Calculated properties

r2SCAN on r2SCAN+rVV10 geometries gives a free-standing (101)-oriented anatase TiO2 film (I41/amd, 6 cation layers thick) (2×1 in-plane supercell, bare slab, 2 Dy replacing Ti plus 1 O vacancy in a 39 Å² cell, dopants in the topmost cation layer) (remark: not checked against measurements) a solution energy (taking up bixbyite Dy2O3 and giving off rutile TiO2) of 0.683 eV per Dy and a change on doping in the vacuum-level step (face near the dopants minus far face) of -1.23 eV. ωB97M-V/SMD//B3LYP-D4 gives the Si-Si cleavage reaction between F⁻(aq) and the Si(SiH3)(OH)2-SiH3 cluster model of silicon (associative attack at 1 molar etchant, with 2 more water molecules included explicitly) (remark: this method missed its lab check) a Gibbs energy of the reactant complex relative to the separated reactants (25 °C) of 1.0 kJ/mol, a Gibbs energy of the first transition state relative to the separated reactants (Si-F forms, 25 °C) of 28.5 kJ/mol, a Gibbs energy of the first intermediate relative to the separated reactants (adduct, 25 °C) of 12.4 kJ/mol, a Gibbs energy of the second transition state relative to the separated reactants (Si-Si breaks, 25 °C) of 25.7 kJ/mol, a Gibbs energy of the second intermediate relative to the separated reactants (with the bond broken and a new group on the center, 25 °C) of 6.4 kJ/mol and a Gibbs energy of the third transition state relative to the separated reactants (H transfer, 25 °C) of 8.0 kJ/mol. optB88-vdW//rev-vdW-DF2 predicts that the transfer of one hydrogen atom from CH3CH2OH* to the surface, leaving CH2CH2OH*, on Ru(0001) initially covered with 1.9 Cp rings/nm² (surface cell area 1.59 nm²) (remark: the same calculation in rev-vdW-DF2 missed its lab check on clean surfaces' barriers; any barrier to entering the layer is left out) has an energy of the transition state relative to the gas-phase reactant of 0.10 eV. r2SCAN+rVV10 predicts that one Ag atom adsorbed on the Cu(110) slab with an applied equibiaxial tensile strain of 1.5% has a distance to the nearest Cu atom (at its lowest site) of 2.53 Å, a height above the clean surface's outermost atom (at its lowest site) of 1.37 Å, a Bader charge (at its lowest site) of -0.07 e and a magnitude of its Hirshfeld spin moment (at its lowest site) of 0.00 μB. r2SCAN meta-GGA gives Br bound to a monovacancy in tantalum metal (Ta) (Im-3m) (Br coordination: 11 Ta, incl. E_f(vacancy), Br source: Br2 gas) (remark: not checked against measurements) a solution energy (without zero-point energy) of 2.03 eV and a solution energy (with zero-point energy) of 2.04 eV. LAK on r2SCAN geometries predicts that a Ga atom (bonded to 4 O; 3.65 Å from the defect) at an O vacancy holding one H (charge +1; as H on metal; the missing O was bonded to 3 Ga; nearest metals Ga at 1.8 Å, Ga at 2.2 Å, Ga at 2.3 Å, Ga at 3.1 Å and Ga at 3.6 Å) in amorphous Ga2O3 (remark: such values missed their lab check; a learned potential made the glass; the sign means little, as η is near 1) has a quadrupole coupling C_Q of ⁷¹Ga of 16.0 MHz. DFT (PBEsol) predicts that the band of the antisymmetric Si-O stretch of O bonded to two Si (one mode per cell) at the reacting site before the step O-SiMe3* + BCl3 → O-BCl2* + SiMe3Cl (earlier: SiMe3(NMe2) binds at O-H and loses NMe2 as HNMe2) on SiO2(101) (α-cristobalite, 4.9 single silanols/nm²) (cell area 1.6 nm²) (remark: not checked against measurements) has an infrared intensity (per cell, field normal to the surface) of 380 km/mol. HSE06 on r2SCAN geometries gives an O atom (bonded to 1 In and 2 Ga at 1.84 to 2.13 Å) in amorphous In-Ga-O with In:Ga = 1:2 (melt-quench model no. 6, without defects) (remark: such values missed their lab check; a learned potential made the glass) a quadrupole coupling C_Q of ¹⁷O of 5.38 MHz. ωB97M-V/C-PCM//B3LYP-D4 gives the aqueous cleavage of the Si-Sb bond of SiH2(OH)-SbH2 (a cluster model of antimony-doped silicon) by acid hydrolysis with H3O⁺ (associative attack at 1 molar etchant, with 3 more water molecules included explicitly) (remark: this method missed its lab check; probably too high, as the hydronium must stay beside the bond) a Gibbs energy of the reactant complex relative to the separated reactants (25 °C) of 41.7 kJ/mol, a Gibbs energy of the first transition state relative to the separated reactants (2 H transfers, 25 °C) of 122.1 kJ/mol, a Gibbs energy of the first intermediate relative to the separated reactants (with the bond whole, 25 °C) of 90.9 kJ/mol, a Gibbs energy of the second intermediate relative to the separated reactants (adduct, 25 °C) of 101.9 kJ/mol, a Gibbs energy of the third transition state relative to the separated reactants (Si-Sb breaks and H transfer, 25 °C) of 104.6 kJ/mol and a Gibbs energy of the product complex relative to the separated reactants (25 °C) of -24.1 kJ/mol. ωB97M-V/SMD//B3LYP-D4 predicts that cleavage of Hf–O in Hf(OH)3–OY(OH)2(H2O) by H2O2 (aq., O–O intact), doped or mixed HfO2 cluster model (with 3 extra explicit water molecules and 1 M etchant, route where the new group first attaches to the metal) (remark: this method missed its lab check; includes the metal's uptake of water; the metal may hold too few waters; forms with a further bridge, which can be much lower, were left out) has a Gibbs energy of the product complex relative to the separated reactants (25 °C) of -102.9 kJ/mol. r2SCAN+rVV10//rev-vdW-DF2 gives Ti(N(CH3)2)2Cl2 adsorbed on Si-terminated C54-TiSi2(111) precovered with 8.8 Si per nm² (1.82 nm² cell) (remark: the same calculation in rev-vdW-DF2 missed its lab check on clean surfaces; the search may have missed a lower arrangement of the layer) an adsorption energy (negative if bound) of -0.86 eV. PBE0-D3(BJ)/SMD//B3LYP-D4 with 12 explicit outer waters gives the loss of H⁺ from [Zr(C3H3O4)(OH)(H2O)4]²⁺ to form [Zr(C3H2O4)(OH)(H2O)4]⁺ in aqueous solution (ligand, in any protonation state: malonate) (remark: the same calculation in ωB97M-V/SMD missed its lab check; the method's mean absolute error on like measurements is 2.2 log units) a pKa at 25 °C of -1.2. r2SCAN+rVV10 predicts that the reaction Hf* + 4 F* + 3 HCOOH(g) → HfF(HCOO)3(g) + 3 HF(g) at the added Hf atom (originally bonded to 6 F) on HfF4(100) plus one HfF4 unit (1.52 nm² surface cell) (remark: this method missed its lab check on which materials etch) has an overall reaction energy per atom removed of 2.49 eV. ωB97M-V//ωB97X-D3(BJ) gives the gas-phase silylation MgCp2 + SiH4 → Mg(SiH3)Cp + CpH a Eckart tunneling factor at the highest transition state (100 °C) of 2.6, a Eckart tunneling factor at the highest transition state (200 °C) of 1.8, a Eckart tunneling factor at the highest transition state (300 °C) of 1.5 and a Eckart tunneling factor at the highest transition state (400 °C) of 1.3. HSE06 hybrid DFT gives Mg on Ti's site next to a vacancy of O in rutile TiO2 (P42/mnm) (charge +1, spin 1/2, about C1 symmetry, nucleus: O with 3 Ti at 1.93 to 2.14 Å, 2.58 Å from the atom with the most spin) (remark: this charge is never the stable one) a principal ¹⁷O hyperfine value (smallest in size) of -1.55 MHz, a principal ¹⁷O hyperfine value (middle in size) of -2.20 MHz, a principal ¹⁷O hyperfine value (largest in size) of -32.0 MHz and a core-polarization part of the isotropic ¹⁷O hyperfine coupling of 8.55 MHz. r2SCAN meta-GGA gives an O atom (bonded to 2 In, 1 Ga and 1 Zn at 1.91 to 2.21 Å) in amorphous phase of In-Ga-Zn-O with 3:1:1 cation stoichiometry (melt-quench model no. 5, without defects) (remark: such values missed their lab check; a learned potential made the glass) a quadrupole coupling C_Q of ¹⁷O of 3.04 MHz and a field-gradient asymmetry η of 0.43. RPBE//rev-vdW-DF2 predicts that an adlayer of CH on Al-terminated Ni2Al3(10-11) (1.21 nm² cell) (remark: not checked against measurements; lies above a mixture of thinner and denser layers in rev-vdW-DF2) has a mean formation energy per adsorbate (9.1 per nm², against CH4(g) and H2(g)) of 1.51 eV. r2SCAN+rVV10 gives a loss peak (mostly the antisymmetric C-H stretch of CH3 bonded to C) in the infrared difference spectrum (after less before, reacting groups only, field normal to the surface, 20 cm-1 line width) of the step O-H* + O-SiH2(NHtBu)* → (O)2SiH2* + tBuNH2 (earlier: SiH2(NHtBu)2 binds at O-H and loses NHtBu as tBuNH2) on amorphous InGaZnO4 surface model (OH coverage = 6.9 nm⁻²) (cell area 1.2 nm²) (remark: such values missed their lab check in r2SCAN+rVV10; one small patch, and a learned potential made the glass; the product may have lower forms) a harmonic wavenumber of 3064 cm-1. binary-encounter-Bethe (BEB) theory on G0W0 levels//ωB97X-D3(BJ) predicts that gaseous SeH (name: selenium monohydride) (remark: not checked against measurements) has an electron energy at the peak of the ionization cross section of 56 eV. rev-vdW-DF2 gives the band of the antisymmetric Hf-O stretch of O bonded to three Hf (the 2nd highest in wavenumber of 3 such; one mode per cell) at the reacting site after the step O-H* + O-HfCl3* → (O)2HfCl2* + HCl (earlier: HfCl4 binds at O-H and loses Cl as HCl; one surface proton had also moved) on hydroxylated (001)-oriented monoclinic HfO2 surface with 7.6 × 10¹⁴ bridging OH/cm² (cell area 1.1 nm²) (remark: not checked against measurements; the product may have lower forms) an infrared intensity (per cell, field normal to the surface) of 0.6 km/mol. PBE0-D3(BJ)/SMD//B3LYP-D4 gives the aqueous cleavage of the Si-Ge bond of SiH(OH)2-GeH3 (a cluster model of SiGe) by F⁻ with NH4⁺ (3 further explicit waters, etchant at 1 mol/L, its parts already together, associative path) (remark: this method missed its lab check) a Gibbs energy of the reactant complex relative to the separated reactants (25 °C) of 3.8 kJ/mol, a Gibbs energy of the first transition state relative to the separated reactants (Si-F forms, 25 °C) of 34.9 kJ/mol, a Gibbs energy of the first intermediate relative to the separated reactants (adduct, 25 °C) of 28.6 kJ/mol, a Gibbs energy of the second transition state relative to the separated reactants (Si-Ge breaks, 25 °C) of 35.1 kJ/mol, a Gibbs energy of the second intermediate relative to the separated reactants (with the bond broken and a new group on the center, 25 °C) of 9.6 kJ/mol and a Gibbs energy of the third transition state relative to the separated reactants (H transfer, 25 °C) of 14.9 kJ/mol. HSE06 at r2SCAN's lattice gives a substitutional titanium impurity at the hafnium site next to a substitutional phosphorus impurity at the silicon site in hafnium orthosilicate (HfSiO4) (I4_1/amd) (defect charge -3, C1 point symmetry) a mean distance from P to 3 O neighbours (for the defect's P) of 1.575 Å. transition-state theory with Eckart tunneling on ωB97M-V//ωB97X-D3(BJ) predicts that the gas-phase oxidative addition Rh(acac)(cod) + CH4 → RhH(acac)(CH3)(cod) (acac: acetylacetonate, cod: 1,5-cyclooctadiene) (remark: this method missed its lab check on rates; may be far slower at low pressure) has a log10 of the reaction probability per collision (100 °C, high-pressure limit) of -25.7, a log10 of the reaction probability per collision (200 °C, high-pressure limit) of -21.1, a log10 of the reaction probability per collision (300 °C, high-pressure limit) of -18.0 and a log10 of the reaction probability per collision (400 °C, high-pressure limit) of -15.9. ωB97M-V//ωB97X-D3(BJ) predicts that gaseous NbCl5(NCMe) (name: (acetonitrile)pentachloroniobium) (remark: not checked against measurements) has a vertical ionization energy of 10.30 eV, an adiabatic ionization energy of 9.33 eV, a vertical electron affinity of 2.48 eV and an anion vertical detachment energy (the anion is in loosely held pieces) of 4.01 eV.